Task: estimate the result of a mean-field microkinetic model on RPBE//rev-vdW-DF2 (worse than guessing on published processes) for thermal ALD of TiSi2 on Si-terminated C49-TiSi2(021) (axes a < c < b) from Ti(CH3)2Cp2, then SiH4, then H2 (doses: 10 Pa for 2 s then 100 Pa for 10 s then 100 Pa for 10 s, with 5 s purges) (remark: this model missed its lab check; the model has no sink for the precursor's carbon, so any that stays limits growth; no growth of TiSi2; that may be false, as this functional puts deposition too far uphill).
Answer: net GPC (Si, 100 °C) 0.00 atoms/nm², net GPC (Ti, 100 °C) 0.00 atoms/nm², net GPC (Si, 200 °C) 0.00 atoms/nm², net GPC (Ti, 200 °C) 0.00 atoms/nm², net GPC (Si, 300 °C) 0.017 atoms/nm² and net GPC (Ti, 300 °C) 0.00 atoms/nm²